First-principles data

Ca2AsI(0001) with a Bi2O2Te(103) overlayer; r2SCAN+rVV10 with HSE06 band edges; VBO (film − the substrate) 0.627 eV; CBO (film − the substrate) -1.28 eV
Fm-3m ZrN(100) on F-43m GaN(100); r2SCAN+rVV10; closest atomic contact across the interface 2.23 Å; potential step due to the interface dipole -5.18 eV
Ge/In0.4375Ga0.5625P heterojunction grown on Zn0.5625Cd0.4375S(110); HSE06 + SOC (remark: this method failed a lab check: barrier for electrons); CBO (second layer − the first layer) 0.369 eV
t-ZrO2(100) with a SrO(100) overlayer, coincidence cell 4; r2SCAN+rVV10 with HSE06 band edges; VBO (film − the substrate) 0.568 eV; CBO (film − the substrate) -0.350 eV
CuInSe2(101) with a CaBr2(010) overlayer; r2SCAN+rVV10 with HSE06 band edges; VBO (film − the substrate) -2.23 eV; CBO (film − the substrate) 2.91 eV
NiSi(001) on a MnBi(10-10) substrate; r2SCAN+rVV10; work of separation (WoS) 1.77 J/m^2; closest atomic contact across the interface 2.50 Å; work function difference (film minus the substrate) 0.166 eV
Pb(111) on a TiO2(100) (P42/mnm) substrate; r2SCAN+rVV10; closest atomic contact across the interface 2.52 Å; potential step due to the interface dipole -1.76 eV
NbTe2(20-1) on an In(101) substrate; r2SCAN+rVV10; work of separation (WoS) 0.688 J/m^2; closest atomic contact across the interface 3.12 Å; work function difference (film minus the substrate) 1.03 eV
Pd(111)/WO3(001) (monoclinic tungsten trioxide type) interface; r2SCAN+rVV10 with HSE06 band edges; electron injection barrier 0.349 eV
V2MoO8(010) on a t-ZrO2(100) substrate; r2SCAN+rVV10; work of separation (WoS) 1.53 J/m^2; closest atomic contact across the interface 2.01 Å; potential step due to the interface dipole 1.25 eV
Hf2S(10-10) on a Ca(111) substrate; r2SCAN+rVV10; work of separation (WoS) 1.68 J/m^2; closest atomic contact across the interface 2.75 Å; work function difference (film minus the substrate) 1.09 eV
P4/nmm Bi2OS2(001) on R-3 La4Ti3O12(10-14); r2SCAN+rVV10 with HSE06 band edges; VBO (film − the substrate) 1.58 eV; CBO (film − the substrate) -1.98 eV
SrZrN2(10-14) on a Ca2Sn(100) substrate; r2SCAN+rVV10; work of separation (WoS) 0.874 J/m^2; closest atomic contact across the interface 2.33 Å
TiN(100) on a PtCoO2(11-20) substrate; r2SCAN+rVV10; work of separation (WoS) 2.36 J/m^2; closest atomic contact across the interface 1.93 Å; work function difference (film minus the substrate) -2.03 eV
Mg5Ni9P7 in P-6, #174; DFT (r2SCAN); work of adhesion W_ad on Cu(111) (r2SCAN) 2.57 J/m^2; r2SCAN wetting ratio with Cu(111) 0.818
Ni3Se2(10-11) on a Cu(111) substrate; r2SCAN+rVV10; work of separation (WoS) 1.93 J/m^2; closest atomic contact across the interface 2.42 Å; work function difference (film minus the substrate) -0.331 eV
Ca4As2O(001) with a RuSi(100) overlayer; r2SCAN+rVV10 with HSE06 band edges; VBO (film − the substrate) 0.387 eV; CBO (film − the substrate) -0.776 eV
ZnTe/GaSb on ZnTe(110); HSE06 + SOC; VBO (first layer − the second layer) -0.807 eV; calculated E_g(first layer) 1.99 eV; calculated E_g(second layer) 0.618 eV; vs observed: the interface of GaSb with ZnTe: valence band offset = 0.34 eV (in size, crystalline ZnTe on GaSb(110), photoemission)
Pbcn CaNb2O6(010) on F-43m GaP(110); r2SCAN+rVV10 with HSE06 band edges; VBO (film − the substrate) -3.72 eV; CBO (film − the substrate) -0.648 eV
SiO2(101) (P41212) with a SrMg2Bi2(0001) overlayer; r2SCAN+rVV10 with HSE06 band edges; VBO (film − the substrate) 5.10 eV; CBO (film − the substrate) -1.89 eV
P42/mbc PdSe(001) on Fd-3m Si(100); r2SCAN+rVV10 with HSE06 band edges; VBO (film − the substrate) -0.346 eV; CBO (film − the substrate) -0.554 eV
Ti3Al(0001) on a cubic ZrO2(111) substrate; r2SCAN+rVV10 (remark: this method failed a lab check: work of separation); work of separation (WoS) 2.55 J/m^2
LaPt2(100) on a Ca2Sn(001) substrate; r2SCAN+rVV10; closest atomic contact across the interface 2.67 Å; potential step due to the interface dipole 1.07 eV
CaWO4(001) with a Ca2Ta2O7(100) overlayer; r2SCAN+rVV10 with HSE06 band edges; VBO (film − the substrate) 1.35 eV; CBO (film − the substrate) -0.523 eV